crystal & space group & case & functional & remark & result \\
\hline
AuGe4 & Ccce & -1.2% biaxial strain in the (010) plane & mBEEF & - & density of states within about 0.2 eV of the Fermi level 0.422 states/eV per atom; energy relative to the unstrained cell 22.27 meV/atom; mean in-plane stress, positive in tension 0.088 GPa \\
Al$_3$AsGa$_5$Sb$_7$ & Pmm2 & - & DFT (LDA) & - & formation energy -0.16 eV per atom \\
Ce$_3$LuSSeTe$_2$ & Pm & in the La$_3$LuTe$_2$SeS lattice & DFT (PBEsol) & - & magnetic moment 0.38 μB per atom \\
NbS$_2$Se$_2$Ta & C2/m & - & TM & doubtful: it includes the strain energy of another functional's geometry & formation energy -0.99 eV per atom \\
Ti-Ta-Nb-Mo compound TiTaNbMo$_6$ & P312 & +1.5% biaxial strain parallel to (0001) & DFT (LDA) & - & density of states within about 0.2 eV of the Fermi level 0.749 states/eV per atom \\
Ca$_2$Co$_2$NSi & Immm & -0.5% biaxial strain parallel to (010) & DFT (PBEsol) & - & volume 16.0 Å³ per atom \\
Zn-Al compound Zn$_7$Al$_3$ & C2/m & - & DFT (PBEsol) & - & lowest optical phonon at the zone centre (negative if imaginary) 72.59 cm⁻¹ \\
As$_4$CaCu$_4$MgSr$_2$ & C2/m & - & hybrid DFT (HSE06) & doubtful: it includes the strain energy of another functional's geometry & formation energy -0.81 eV per atom \\